Calculated properties

hexagonal NbTiN$_2$ in P$\bar{6}$m2 by PET-OMat-S (machine-learned potential) → bulk modulus 281 GPa
rhombohedral PtTe in R$\bar{3}$m, uniaxially strained by +2% along [1$\bar{1}$00] by LDA → DOS within ~0.2 eV of E$_F$ 0.493 states/eV per atom, mean Fermi speed 7.778 10⁵ m/s, E$_{strained}$ − E$_{unstrained}$ 2.319 meV per atom, tension-positive uniaxial stress 1.631 GPa
trigonal Sn$_3$S$_2$Se$_4$ in P3m1 by PBE+D3(BJ) → CBM effective mass 0.30 m_e
rhombohedral Ti$_3$VWC$_5$ in R3m, +4.5% shear deformation between [0001] and [1$\bar{1}$00] by PBE → average distance from each atom to its closest neighbor 2.095 Å, shortest C nearest-neighbour distance 2.050 Å, longest C bond length in the first coordination shell 2.203 Å
AuAlO3 in C2/c by PBE → E$_f$ -1.34 eV/atom
B2 RhAl in Pm-3m, at 6 GPa by PBEsol → average volume per atom 12.9 A^3/atom
monoclinic Ge$_3$Hf$_3$N$_8$ in C2 by r2SCAN+rVV10 → hole effective mass (harmonic mean over directions) 0.942 m_e
tetragonal Bi$_2$IrFeO$_6$ in P4mm by MACE-MPA-0 (machine-learned potential) → average volume per atom 13.9 A^3/atom
hexagonal ZrMoN$_2$ in P$\bar{6}$m2 by PET-MAD-S 1.6 (machine-learned potential) (remark: without LO-TO splitting) → highest Γ-point phonon frequency 599 1/cm
GeSiO4 in Cmmm by PBEsol → static ε$_r$ 12.2
orthorhombic KBSi$_2$O$_6$ in P2$_1$2$_1$2$_1$, uniaxially strained by -3% along [001] by r²SCAN → calculated E$_g$^dir 6.284 eV
rutile SnO2 in P42/mnm, +3% biaxial strain in the (001) plane, other dimensions held by LDA → half-trace of the in-plane stress tensor (compression negative) 10.60 GPa